Computed values

1. aqueous HF + Al(NH2)2(NH3)(NHAl(NH2)2(NH3)) reaction that gives AlF(NH2)2(NH3) + Al(NH2)3(NH3), undissociated molecules at 1 mol/L in pure water, no explicit solvent: DLPNO-CCSD(T)/CBS//B3LYP-D4 plus ωB97M-V/SMD solvation (remark: checked against only a few measurements; the continuum hydrates HF too weakly) free-energy change ΔG from reactants to products at 25 °C -118.2 kJ mol⁻¹
2. diamond cubic Si, Se–Zn defect pair (Se_{Si}–Zn_{Si}), charge +1, spin 1/2, about Cs symmetry, nucleus: Zn with 3 Si at 2.33 to 2.40 Å and 1 Se at 2.62 Å, part of the defect, 2.4 Å from the atom with the most spin: DD-PBE0 on HSE06 geometries (remark: probably depends on the cell's size; the sign means little, as η is near 1) eQV_zz/h (⁶⁷Zn) -35.8 MHz
3. SiH2I2(ads) on the mixed Sc–Si termination of ScSi(010) (unit cell edges c < a < b): detailed balance with unit sticking on rev-vdW-DF2 (remark: this method missed its lab check on binding energies; an adsorbate has partly split; some starts fell apart, so it may be short-lived) log10 k_des(200 °C) in s⁻¹ -17.4, log10 k_des(300 °C) in s⁻¹ -11.5, log10 k_des(400 °C) in s⁻¹ -7.4
4. COOH adsorbed on Ru(0001) precovered with 1.3 dmbd per nm², 1.59 nm² cell, dmbd: 2,3-dimethylbutadiene: RPBE//rev-vdW-DF2 (remark: the same calculation in rev-vdW-DF2 missed its lab check on clean surfaces; the clean surface's cell may differ in width) ΔE_ads relative to the clean surface (positive = weaker adsorption) -0.02 eV
5. a free-standing (10-10) film of 6 cation layers cut from wurtzite (P63mc) GaN, 2×1 cell, bare, doped with 1 Y for Ga per 33 Å² cell, dopants in the second cation layer: r2SCAN+rVV10 (remark: this method missed its lab check) Y seg. energy vs. mid-slab position (favourable when negative) -0.234 eV per Y
6. Ge(100)-(2×1), with one OH and one H on each dimer, and every OH on the same side of the row, O atom (in O2; bonded to O, and to Ge of the surface; one of 2 alike) of reacted O3 (split into O (on Ge) and O2 (on Ge)), coverage 0.78 per nm²: r2SCAN ΔSCF on r2SCAN+rVV10 geometries (remark: other products may be lower; less sure, as electrons probably drifted into a level that the hole pulls down) O 1s BE (vs. E_vac of the adsorbate-free surface, one-point calibration to experiment) 536.16 eV
7. amorphous SiOCN with 11% H (modelled as Si40O40N18C10H14), reaction Si-C + HCl → Si-Cl + H-C of one molecule with one Si-C bond, at one 1.88 Å bond picked as typical, with the attacked Si bonded to 2 O, 1 N and 1 C, and the leaving C to 4 Si at angles of 105°, 111° and 122° to the bond: rev-vdW-DF2 on r2SCAN+rVV10 geometries (remark: not checked against measurements; the glass is a bond-switching model) energy of the unreacted molecule adjacent to the bond vs. the isolated molecule and guest-free glass -0.43 eV
8. β-Ga2O3 in C2/m, Li–Ti defect pair (Li_{Ga}–Ti_{Ga}), charge 0, spin 1/2, on the Ga site with 4 O at a mean 1.84 Å and the Ga site with 6 O at a mean 2.00 Å, about C1 symmetry, nucleus: Ga with 4 O at 1.82 to 1.89 Å, 1.89 Å from the atom with the most spin: HSE06 e²qQ/h for ⁶⁹Ga -23.8 MHz, quadrupole asymmetry parameter 0.86, spin density integrated over the atom's Voronoi cell -0.006 electrons, PAW-sphere s spin population of the atom -0.005 electrons, site-projected net spin of p character (PAW sphere) -0.010 electrons, d-orbital spin population in the atom's PAW sphere 0.005 electrons
9. hydroxylated α-Al2O3(0001) slab bearing 15.3 bridging OH per square nanometer of surface, band of the O-H stretch of weakly hydrogen-bonded OH bonded to two Al (the lower in wavenumber of 2 such; one mode per cell) at the reacting site before the step O-SiMe3* + Al2Me6 → O-Al2Me5* + SiMe4 (earlier: SiMe3(NMe2) binds at O-H and loses NMe2 as HNMe2), 1.4 nm² cell: rev-vdW-DF2 (remark: such values missed their lab check in r2SCAN+rVV10) harmonic frequency ω 3719 cm⁻¹
10. loss of one H atom from adsorbed HCOOH to the Mo(321) surface, leaving HCOO* and H*, at a bromine precoverage of 6.3 atoms per nm², 1.11 nm² cell: rev-vdW-DF2 (remark: this method missed its lab check on clean surfaces' barriers; any barrier to entering the layer is left out) apparent activation barrier, referenced to the gas-phase reactant -0.58 eV
11. amorphous InGaZnO4 (cooled at 270 K/ps), O atom (bonded to 1 In, 1 Ga and 1 Zn; to 1 In, 1 Ga and 2 Zn without the defect; 3.72 Å from the defect) at interstitial H (charge +1; as a hydroxyl; nearest metals Zn at 2.3 Å, Zn at 2.5 Å, Ga at 2.7 Å, Ga at 3.0 Å and In at 3.0 Å): r²SCAN (remark: such values missed their lab check; a learned potential made the glass) ¹⁷O quadrupole coupling constant (C_Q) 3.36 MHz, η (EFG) 0.46
12. cubic Sc2O3, F–vacancy defect pair (F_{O}–v_{O}), charge +1: r²SCAN (remark: such values missed their lab check) initial-state O 1s core-level shift ΔEB with respect to the perfect crystal for the atom at 4.1 Å from the defect centre 0.24 eV, initial-state O 1s core-level shift ΔEB with respect to the perfect crystal for the atom at 4.2 Å from the defect centre 0.22 eV, initial-state O 1s core-level shift ΔEB with respect to the perfect crystal for the atom at 4.5 Å from the defect centre 0.37 eV, initial-state O 1s core-level shift ΔEB with respect to the perfect crystal for the atom at 5.6 Å from the defect centre 0.37 eV
13. BePd3 in Cmcm: r2SCAN+SOC (remark: not checked against measurements) ρ₀λ product along a (constant mean free path approximation) 9.51 ×10⁻¹⁶ Ω m², (ρ₀λ)_b, constant mean free path 12.9 ×10⁻¹⁶ Ω m², c-axis ρ₀λ figure of merit in the constant-mean-free-path approximation 15.2 ×10⁻¹⁶ Ω m², direction-averaged ρ₀λ product (constant mean free path approximation) 12.1 ×10⁻¹⁶ Ω m²
14. Ru(dmbd)(CO)3 adsorbed on Al-terminated RuAl(100) precovered with 6.2 CH3 per nm², 1.61 nm² cell, dmbd: 2,3-dimethylbutadiene: r2SCAN+rVV10//rev-vdW-DF2 (remark: the same calculation in rev-vdW-DF2 missed its lab check on clean surfaces; it binds differently on the clean surface) ΔE_ads relative to the clean surface (positive = weaker adsorption) 0.39 eV
15. HfO2 in Pca21, O–O defect pair (O_{i}–O_{i}), charge -1, spin 1/2, about C1 symmetry, nucleus: Hf with 9 O at 2.03 to 2.85 Å, 2.08 Å from the atom with the most spin: HSE06 (remark: this charge is never the stable one; the electron may be partly the host's own; the isotropic part lacks core polarization) smallest-magnitude principal value of the ¹⁷⁷Hf hyperfine tensor -23.7 MHz, principal component of A(¹⁷⁷Hf) with the second-largest magnitude -26.0 MHz, hafnium-177 hyperfine interaction tensor eigenvalue farthest from zero -26.7 MHz
16. AlCpI2 adsorbed on Al/Cu-terminated η2-CuAl(001) (axes b < c < a): detailed balance with unit sticking on r2SCAN+rVV10//rev-vdW-DF2 (remark: the same calculation in rev-vdW-DF2 missed its lab check on binding energies; an adsorbate's ring lies on the surface, and has nearly left its metal) log10 k_des(200 °C) in s⁻¹ -8.6, log10 k_des(300 °C) in s⁻¹ -3.7, log10 k_des(400 °C) in s⁻¹ -0.4